Computed values

According to HSE06 on r²SCAN geometries, an In atom (bonded to 5 O; 2.69 Å from the defect) at interstitial H (charge +1; as a hydroxyl; nearest metals Zn at 2.2 Å, Ga at 2.4 Å, Zn at 2.6 Å, Zn at 2.7 Å and In at 2.7 Å) in amorphous InGaZnO4 generated with a cooling rate of 270 K/ps (remark: such values missed their lab check, which had only other elements; a learned potential made the glass) has a C_Q(¹¹⁵In) of 333 MHz.